At the r2SCAN level, In substituting for Zn in defect chalcopyrite ZnGa2Se4 [I-4] (1 in 5) shows a substitution energy E_sub of 1.6 eV.

According to PET-MAD-S 1.6 (machine-learned potential), Ga substituting for Si (next to 5 Ir and 4 Ta) in TaIrSi [P21/m] (1 in 12) has a substitution energy E_sub of 1.1 eV.

According to PBEsol, S substituting for N (6-fold site) in Ba2VN3 [Cmcm] (1 in 18) has a substitution energy E_sub of 0.7 eV.

At the r2SCAN level, Si-site As in scandium silicide (Sc3Si2) [P4/mbm] (1-in-12 replacement) shows a substitution energy E_sub of -1.1 eV.

At the PBEsol level, O-site S in cesium potassium iridium oxide (Cs2KIrO6) [Fm-3m] (1-in-24 replacement) shows a substitution energy E_sub of 2.3 eV.

According to SevenNet-l3i5 (machine-learned potential), As substituting for Sb in CsK2Sb [Fm-3m] (1 in 8) has a substitution energy E_sub of 0.5 eV.

At the MACE-MPA-0 (machine-learned potential) level, Zr substituting for Ta (next to 3 Nb and 5 W) in Ta3NbW8 [P3m1] (1 in 12) shows a substitution energy E_sub of 0.7 eV.

At the SG4 level, Ga substituting for Sn in NiAs-type SnCu [P63/mmc] (1 in 16) shows a substitution energy E_sub of 0.2 eV.

At the r2SCAN level, Zn substituting for Ga in Ba5InGa2 [Fmmm] (1 in 8) shows a substitution energy E_sub of 0.6 eV.

According to r2SCAN+D3(BJ)-ATM, Na-site Cd in cesium sodium arsenide (CsNa2As) [Pmmn] (1-in-16 replacement) has a substitution energy E_sub of 0.7 eV.

At the rev-vdW-DF2 level, Nb-site Hf (next to 3 S and 3 Se) in ordered LiNbSe1.5S0.5 [P3m1] (1-in-8 replacement) (remark: doubtful: it includes the strain energy of another functional's geometry) shows a substitution energy E_sub of -0.8 eV.

According to HSE06, Ga-site Al in Hf-Zr-Ga compound HfZr2Ga2 [P4/mbm] (1-in-12 replacement) has a substitution energy E_sub of 0.4 eV.